DFT results

- LaRu2GeAs in I4mm, No. 107: DFT-r2SCAN wavelength of the dip in R(λ) 400 nm, reflectivity at the dip 38 %
- HfCo5 in P6/mmm, No. 191: DFT-r2SCAN Hf atomic magnetic moment μ(Hf) -0.35 μB
- MgTi2O5 in Cmc21, No. 36: DFT-r2SCAN 3d-projected electron count per Ti site in the occupied bands 1.9, barycentre of the filled part of the Ti 3d band referenced to the valence band edge E_v -2.99 eV, 2p-projected electron count per O site in the occupied bands 5.0, barycentre of the filled part of the O 2p band referenced to the valence band edge E_v -2.09 eV
- Ti3CoC in Cmcm: DFT-r2SCAN d(log moment)/d(log volume) 5.47, modulus of hydrostatic compression 169 GPa